DFT results

GaP in F-43m, #216, substitutional Sb on the Ga sublattice at an anti-phase boundary on (110), after a lateral shift from the ideal structure, charge state 0; r2SCAN (VASP); relaxation volume (far from the fault): 15.8 Å³
theta-TaN, B$_\text{i}$, at the lowest point of the migration energy curve; r2SCAN (remark: a rival form or path lies close; not checked against measurements); relaxation volume: 10.7 Å³